Simulation summary

formula	symmetry	case	functional	remark	result
AuGaSnS4	I-4, no. 82	in the AgGaSnS4 lattice	r²SCAN	-	calculated E_g^dir 1.277 eV
SiGe2P4	Fd-3m, no. 227	-	optB86b-vdW	doubtful: it includes the strain energy of another functional's geometry	enthalpy of formation 0.20 eV atom⁻¹
InAlN2	P3m1, no. 156	-	GGA-PBEsol	-	harmonic average of the effective mass of holes over crystal directions 0.401 mₑ
Cs2O8IBr	I-4m2, no. 119	(001) in-plane biaxial strain of +1%	r2SCAN+D3(BJ)-ATM	-	V/N 21.1 Å3/atom
Ga2CS	P-4m2, no. 115	-	HSE	-	calculated E_g^dir 2.608 eV
Pb2Sn2Se2TeS	Pmm2, no. 25	-	r²SCAN	doubtful: the cell and its end members may not have kept one structure	PbSnSeTe–PbSnSeS mixing energy (Pmm2 endmembers as reference) 16.54 meV/atom
NiGaP	F-43m, no. 216	-	GGA-PBEsol	-	single-crystal elastic constant C44 43.33 GPa; orientationally averaged unscreened plasma frequency 4.782 eV; direction-averaged resistivity scaling figure of merit (ρ_0λ) 14.17 10⁻¹⁶ Ω m²; Poisson's ratio (Voigt–Reuss–Hill average) 0.392; aggregate compressional wave velocity V_P 5.345 km/s; transverse sound velocity v_t of the polycrystalline aggregate 2.252 km/s
Ca3GaO	Pm-3m, no. 221	(001) in-plane biaxial strain of -1.6%	TM	doubtful: the k-mesh, or the interpolation on it, may be too coarse	strain energy 4.468 meV/atom; avg. in-plane stress (+ = tension) -1.690 GPa